DFT results

When Ag4BiP10 (R3m) is calculated with r2SCAN, the Fermi-level density of states g(E$_{F}$) in the presence of SOC is 0.19 per eV per atom. When Sc$_{2}$AuZn$_{2}$ intermetallic (Cm) is calculated with r2SCAN, the Fermi-level density of states g(E$_{F}$) in the presence of SOC is 0.60 per eV per atom. We ran r2SCAN on MgRh$_{4}$Sn$_{3}$ intermetallic (I4/mmm) and found that its Fermi-level density of states g(E$_{F}$) in the presence of SOC is 0.44 per eV per atom. When Hf$_{2}$Sn intermetallic (Cmmm) is calculated with r2SCAN, the Fermi-level density of states g(E$_{F}$) in the presence of SOC is 0.57 per eV per atom. We ran r2SCAN on the hafnium vanadium indium carbide HfVInC (P6$_{3}$mc) and found that its Fermi-level density of states g(E$_{F}$) in the presence of SOC is 0.42 per eV per atom. When MgAu$_{3}$Al$_{2}$ intermetallic (P4/mmm) is calculated with r2SCAN, the Fermi-level density of states g(E$_{F}$) in the presence of SOC is 0.27 per eV per atom. We ran r2SCAN on the scandium hafnium zirconium nitride Sc$_{2}$Hf$_{3}$ZrN$_{6}$ (C2/m) and found that its Fermi-level density of states g(E$_{F}$) in the presence of SOC is 0.26 per eV per atom and its SOC-corrected cohesive energy is 7.08 eV atom⁻¹. We ran r2SCAN on Ba$_{2}$TlIn intermetallic (Amm2) and found that its Fermi-level density of states g(E$_{F}$) in the presence of SOC is 0.28 per eV per atom. We ran r2SCAN on Co$_{3}$PdPt$_{4}$ intermetallic (Cmmm) and found that its Fermi-level density of states g(E$_{F}$) in the presence of SOC is 0.66 per eV per atom. We ran r2SCAN on PaPdCu$_{4}$ intermetallic (F$\bar{4}$3m) and found that its Fermi-level density of states g(E$_{F}$) in the presence of SOC is 0.60 per eV per atom. When NbPt$_{12}$Zn$_{3}$ intermetallic (P4/mmm) is calculated with r2SCAN, the Fermi-level density of states g(E$_{F}$) in the presence of SOC is 0.73 per eV per atom and the SOC-corrected cohesive energy is 4.99 eV atom⁻¹. When the indium tantalum telluride In$_{2}$Ta$_{3}$Te$_{6}$ (R32) is calculated with r²SCAN+rVV10, the Fermi-level density of states g(E$_{F}$) in the presence of SOC is 0.36 per eV per atom. We ran r2SCAN on Ni$_{2}$PtZn$_{4}$ intermetallic (I4/mmm) and found that its Fermi-level density of states g(E$_{F}$) in the presence of SOC is 0.29 per eV per atom and its SOC-corrected cohesive energy is 3.17 eV atom⁻¹. When Ni2PdTe3 (P21/m) is calculated with r²SCAN+rVV10, the Fermi-level density of states g(E$_{F}$) in the presence of SOC is 0.64 per eV per atom. We ran r2SCAN on CuAg$_{6}$Au$_{5}$ intermetallic (Immm) and found that its Fermi-level density of states g(E$_{F}$) in the presence of SOC is 0.27 per eV per atom. We ran r2SCAN on Hf2Ge (P-62m) and found that its Fermi-level density of states g(E$_{F}$) in the presence of SOC is 0.35 per eV per atom. We ran r2SCAN on MgTiAuIn intermetallic (P4mm) and found that its Fermi-level density of states g(E$_{F}$) in the presence of SOC is 0.37 per eV per atom. We ran r²SCAN+rVV10 on the nickel vanadium telluride NiVTe$_{4}$ (C2/m) and found that its Fermi-level density of states g(E$_{F}$) in the presence of SOC is 0.42 per eV per atom. When Hf$_{4}$InC$_{2}$As (P$\bar{6}$m2) is calculated with r2SCAN, the Fermi-level density of states g(E$_{F}$) in the presence of SOC is 0.37 per eV per atom. When Nb2WSi6 (C222) is calculated with r2SCAN, the Fermi-level density of states g(E$_{F}$) in the presence of SOC is 0.28 per eV per atom and the SOC-corrected cohesive energy is 5.79 eV atom⁻¹. We ran r2SCAN on the gold hafnium nitride AuHf$_{3}$N$_{2}$ (P6$_{3}$/mmc) and found that its Fermi-level density of states g(E$_{F}$) in the presence of SOC is 0.54 per eV per atom. We ran r2SCAN on Zr$_{2}$Ir intermetallic (I4/mcm) and found that its Fermi-level density of states g(E$_{F}$) in the presence of SOC is 1.00 per eV per atom and its SOC-corrected cohesive energy is 6.59 eV atom⁻¹. We ran r2SCAN on YbPdAs (P-62m) and found that its Fermi-level density of states g(E$_{F}$) in the presence of SOC is 2.30 per eV per atom. When PdCuAu$_{2}$ intermetallic (P4/mmm) is calculated with r2SCAN, the Fermi-level density of states g(E$_{F}$) in the presence of SOC is 0.28 per eV per atom. We ran r2SCAN on the magnesium iridium silicide MgIr$_{2}$Si$_{2}$ (I4/mmm) and found that its Fermi-level density of states g(E$_{F}$) in the presence of SOC is 0.37 per eV per atom and its SOC-corrected cohesive energy is 5.40 eV atom⁻¹. When the nickel iron iridium oxide NiFeIrO$_{6}$ (P$\bar{3}$1c) is calculated with r²SCAN+U, the Fermi-level density of states g(E$_{F}$) in the presence of SOC is 0.41 per eV per atom. When the yttrium platinum germanide YPt$_{6}$Ge (P4/mmm) is calculated with r2SCAN, the Fermi-level density of states g(E$_{F}$) in the presence of SOC is 0.48 per eV per atom. We ran r2SCAN on Nb$_{2}$Te$_{2}$Se (C2/m) and found that its Fermi-level density of states g(E$_{F}$) in the presence of SOC is 0.31 per eV per atom. We ran r2SCAN on NiAu$_{5}$ intermetallic (C2/m) and found that its Fermi-level density of states g(E$_{F}$) in the presence of SOC is 0.38 per eV per atom. When Sc4Ir3Ag (R-3m) is calculated with r2SCAN, the Fermi-level density of states g(E$_{F}$) in the presence of SOC is 0.55 per eV per atom. When Lu$_{2}$Pd$_{2}$Pb intermetallic (P4/mbm) is calculated with r2SCAN, the Fermi-level density of states g(E$_{F}$) in the presence of SOC is 0.52 per eV per atom. We ran r2SCAN on Ti4Au2CN (P-3m1) and found that its Fermi-level density of states g(E$_{F}$) in the presence of SOC is 0.49 per eV per atom.